amorphous InGaZnO4, O atom (neighbours Zn at 1.86 Å (which has 4 O), Ga at 2.03 Å (6 O), Zn at 2.11 Å (5 O), In at 2.24 Å (6 O)), defect-free, quenched sample 7, 1 eV broadening, energy scale calibrated to ZnO's measured peak / r2SCAN with half a core hole (remark: not checked against measurements; a learned potential made the glass) / maximum cross-section σ_max of the 1st of 4 O K-edge absorption peaks: 1.17 Mb / O K-edge absorption cross section at the 2nd of 4 peaks: 1.02 Mb / photoabsorption cross-section σ at the 3rd of 4 O K-edge peaks: 1.00 Mb / absolute height of the 4th of 4 oxygen K-edge XAS peaks: 0.38 Mb
gaseous Ta(OH)2 / ωB97M-V//PBE0-D3(BJ) (remark: spin-contaminated; a ground state's spin is unsure) / ground-state spin multiplicity (2S+1): 2
iridium–thallium neutral-atom pair in isolation, lowest-lying state found, rV(r)/(Z_1Z_2) in atomic units / scalar-relativistic r2SCAN (remark: not checked against measurements) / screening function χ at an internuclear separation of 0.45 Å: 0.0408 / screening function χ at an internuclear separation of 0.5 Å: 0.0315 / screening function χ at an internuclear separation of 0.6 Å: 0.0196 / screening function χ at an internuclear separation of 0.7 Å: 0.0128 / screening function χ at an internuclear separation of 0.8 Å: 0.00855 / screening function χ at an internuclear separation of 0.9 Å: 0.00581
abstraction WBr5(g) + CH3(g) → WBr4(g) + CH3Br(g) / ωB97M-V//ωB97X-D3(BJ) (remark: this method missed its lab check on transition metals' reaction enthalpies; strong spin-orbit coupling is left out) / ΔHr(T = 298 K): -130.0 kJ/mol / ΔG_rxn (100 °C, 1 bar): -130.1 kJ/mol / ΔG_rxn (200 °C, 1 bar): -129.3 kJ/mol / ΔG_rxn (300 °C, 1 bar): -128.1 kJ/mol / ΔG_rxn (400 °C, 1 bar): -126.7 kJ/mol
reaction in which peracetic acid oxidizes the Si–Ge bond of the SiGe model cluster SiH2(OH)–GeH3 in water, 3 extra explicit H2O, [etchant] = 1 M, multistep oxidation pathway / PBE0-D3(BJ)/SMD//B3LYP-D4 (remark: this method missed its lab check; ωB97M-V's barriers for Ge and SiGe are far above those from measured etch rates) / Gibbs free energy of activation ΔG‡ at 25 °C for the greatest climb from the reactants or any previously reached minimum: 69.8 kJ/mol / log10(k_Eyring/s⁻¹) per bond at 25 °C with 1 mol/L etchant: 0.6
the gas-phase dissociation MoF5(OH)⁻ → MoF4(OH) + F⁻ / ωB97M-V//ωB97X-D3(BJ) (remark: not checked against measurements) / 0 K dissociation energy: 3.89 eV
Al-substituting P at the [001] symmetric tilt Σ5 (310) grain boundary in CsCl-type IrAl, one solute per 0.85 nm² of boundary area / r²SCAN (remark: not checked against measurements) / impurity segregation energy at the most favourable site with respect to a substitutional lattice site in bulk IrAl (negative = exothermic): -2.30 eV
hydrogenated amorphous silicon carbonitride (a-SiCN:H, 39 at.% H, Si36N22C28H54 cell), reaction Si-N + HBr → Si-Br + H-N of one molecule with one Si-N bond, at one 1.76 Å bond picked for a low transition state, with the attacked Si bonded to 1 H, 1 N and 2 C, and the leaving N to 3 Si at angles of 112° and 128° to the bond, in the product / r2SCAN+rVV10 (remark: the glass is a bond-switching model) / Bader charge on the attacked Si atom: 2.65 e / net atomic charge of the leaving N from Bader analysis: -1.98 e / Bader charge q of the Br from the incoming molecule: -0.68 e / transferred-H Bader charge: 0.44 e
gas-phase dissociation TiF4(CO)⁺ (in loosely held pieces) → TiF4⁺ + CO / ωB97M-V//ωB97X-D3(BJ) (remark: not checked against measurements; DFT may falsely share the charge between the ion's pieces) / 0 K dissociation energy: 2.12 eV
(2×1)-reconstructed Si0.5Ge0.5(100) with each dimer atom capped by one Cl, reaction Cl* + GeH4 → H* + GeH3Cl, supercell area 1.22 nm², p_gas = 10 Pa / transition-state theory on rev-vdW-DF2//r2SCAN+rVV10 (remark: this method missed its lab check on sticking probabilities; one random arrangement of the alloy) / log10 of net reaction events per site per second at 150 °C, disregarding competing reactions: -12.3 / log10 of net reaction events per site per second at 250 °C, disregarding competing reactions: -9.6 / log10 of net reaction events per site per second at 350 °C, disregarding competing reactions: -7.8 / log10 of net reaction events per site per second at 450 °C, disregarding competing reactions: -6.4
amorphous SiO2 film surface with an areal OH density of 4.1/nm², HfCl4 adsorbed, supercell area 1.45 nm², p_gas = 10 Pa / transition-state theory on ωB97M-V//r2SCAN+rVV10 (remark: not checked against measurements; one patch of a glass that a learned potential made; the slab has a lower form) / base-10 logarithm of the equilibrium fractional coverage of the intact adsorbate at 250 °C, without reactions: -0.6
amorphous In-Ga-Zn-O (In:Ga:Zn = 1:3:2), Zn atom (bonded to 4 O; 3.82 Å from the defect) at an O vacancy (charge +2; the missing O was bonded to 1 In, 1 Ga and 1 Zn; nearest metals Zn at 2.4 Å, In at 2.9 Å, Ga at 3.2 Å, Ga at 3.3 Å and Ga at 3.4 Å) / HSE06 on r2SCAN geometries (remark: such values missed their lab check; a learned potential made the glass) / ⁶⁷Zn NQCC (C_Q): 25.6 MHz
AlCp adsorbed on Al-terminated γ-TiAl(110) / detailed balance with unit sticking on rev-vdW-DF2 (remark: this method missed its lab check on binding energies) / log10(kd/s⁻¹) for desorption at 200 °C: -4.6 / log10(kd/s⁻¹) for desorption at 300 °C: -1.1 / log10(kd/s⁻¹) for desorption at 400 °C: 1.4
hydroxylated m-ZrO2(-111) at a bridging OH coverage of 4.5 nm⁻², surface Zr atom (bonded to 6 O, and to S of the adsorbate; 1.2 Å below the adsorbate-free surface's top heavy atom) beside reacted HexSH (split into C6H13S (on Zr) and H (on O)), adsorbate coverage of 0.75 per nm² / r2SCAN+rVV10 (remark: other products may be lower) / shortest Zr–O bond: 2.09 Å / longest Zr-O bond distance: 2.27 Å / zirconium–sulfur bond distance to the adsorbate: 2.66 Å
reactant complex for MoOCl4(g) + Si(NH2)(OSiH3)3(g) → MoO(NHSi(OSiH3)3)Cl3(g) + HCl(g), singlet; second reactant: a molecular model of an amino group on oxide; surface modeled: silicon oxynitride / PBE0-D3(BJ)//ωB97X-D3(BJ) (remark: not checked against measurements) / H_rel (298 K, separated reactants as zero): -81.1 kJ/mol
one Ga atom on free-standing monolayer GaSe with one Se vacancy in the upper face / rev-vdW-DF2 on r2SCAN+rVV10 geometries (remark: the same calculation in r2SCAN+rVV10 missed its lab check; may not be converged) / −ΔE_ads at the most stable site, relative to the free atom: 1.94 eV / transition-state energy relative to the isolated atom, for passage through the sheet: 0.31 eV / most favorable site energy, adatom on the perfect sheet as reference: -1.00 eV / energy difference between the penetration transition state and an adatom on the pristine sheet, positive if the transition state is higher: 1.25 eV
OSG (SiCOH) with a Si-CH2-Si to Si-O-Si ratio of 1:3 (Si32C16O48H32 cell), one Kr atom / transition-state theory on rev-vdW-DF2 on r2SCAN+rVV10 geometries (remark: not checked against measurements; the glass is a bond-switching model; uncertain by an order of magnitude or more; a real film may be far more permeable) / lg P at 200 °C (permeability P in mol/(m·s·Pa), dilute permeant, median over 5 cells): -25.5 / lg P at 400 °C (permeability P in mol/(m·s·Pa), dilute permeant, median over 5 cells): -22.0
Al3Sc (Pm-3m), randomly placed interstitial H atoms, 12.0 per 100 lattice sites, begun on the site that a learned potential chose, atoms at rest, averaged over directions / PBEsol + Kubo-Greenwood (remark: not checked against measurements; the interstitials may not be on their most stable site; another site could change it twofold or more) / ρ0: 36.4 μΩ cm / residual electrical resistivity normalized by defect concentration: 3.0 μΩ cm per % of sites
amorphous ternary oxide containing indium and zinc in a mole ratio of 2 to 1, O atom (bonded to 4 In at 2.14 to 2.22 Å), no defects, quench #1 / LAK on r2SCAN geometries (remark: such values missed their lab check; a learned potential made the glass) / NQCC C_Q for ¹⁷O: 2.36 MHz
WC (P-6m2, no. 187), free-standing (10-10) slab, 0.51 nm thick,, 4-atomic-layer slab, asymmetrically terminated, topmost layer C / PBEsol on rescaled r2SCAN geometries (remark: this method missed its lab check on elements' work functions) / average work function of the top and bottom surfaces: 5.39 eV
amorphous Ga-Zn oxide (Ga:Zn = 1:1), Zn atom (neighbours O at 1.95, 1.95 and 2.05 Å; nearest metal Ga at 2.64 Å; 4.6 Å from the defect) at an O vacancy holding one H (charge 0; as H on metal; the missing O was bonded to 2 Ga and 2 Zn; nearest metals Zn at 1.9 Å, Zn at 2.0 Å, Ga at 2.4 Å, Ga at 2.4 Å and Zn at 3.1 Å) / LAK on r2SCAN geometries (remark: a learned potential made the glass; this form is never the stable one in HSE06) / atomic s spin population ρs in the PAW sphere: 0.043 electrons / np↑ − np↓ within the atomic PAW sphere: 0.045 electrons / d-projected spin population within the atomic PAW sphere: 0.009 electrons
H3O⁺-assisted hydrolysis of Si(OH)3–CH3 (a cluster mimicking low-k organosilica) at the Si–C bond in water, with 3 extra water molecules treated explicitly, 1 mol L⁻¹ etchant, via a dissociative pathway / LC-ωPBE-D3(BJ)/SMD//B3LYP-D4 (remark: this method missed its lab check; probably too high, as the hydronium must stay beside the bond) / Gibbs free energy of activation ΔG‡ at 25 °C for the greatest climb from the reactants or any previously reached minimum: 179.9 kJ/mol / log10(k_Eyring/s⁻¹) per bond at 25 °C with 1 mol/L etchant: -18.7
diffusion of host Ti atoms along the [1-210](10-11) STGB of HCP titanium / GGA-PBEsol (remark: the same calculation in r2SCAN missed its lab check; not relaxed in its magnetic state) / activation energy in the easiest direction minus the bulk value: -1.05 eV
gas-phase dissociation Se(OMe) → Se + OCH3 / CCSD(T)//ωB97X-D3(BJ) (remark: not checked against measurements) / bond dissociation energy at 0 K: 2.37 eV